With LAK on r2SCAN geometries, we obtain for a Ga atom (bonded to 4 O at 1.81 to 1.90 Å) (the higher in coupling of 2 such) in a-InGaZnO4 (low density, 4.75 g/cc) (defect-free, melt-quenched sample 8) (remark: such values missed their lab check; a learned potential made the glass) a C_Q(⁷¹Ga) of 26.0 MHz.
With transition-state theory on r2SCAN+rVV10, we obtain for the reaction Mo(CO)6 → Mo(CO)5* + CO at a full inhibitor layer of pivalic acid (bound by tBuCOOH + OH* → C5H9O2* + H2O; 3.6 per nm²), less one molecule per cell, on OH-terminated amorphous Al2O3 (7.2 OH nm⁻²) (1.11 nm² supercell, gas pressure 10 Pa) (remark: not checked against measurements; one patch of a glass that a learned potential made; the slab has a lower form; with estimated vibrations) a log₁₀ of the net reaction rate per surface site (s⁻¹) at 150 °C, side reactions ignored of -18.9, a log₁₀ of the net reaction rate per surface site (s⁻¹) at 250 °C, side reactions ignored of -15.3 and a log₁₀ of the net reaction rate per surface site (s⁻¹) at 350 °C, side reactions ignored of -12.9.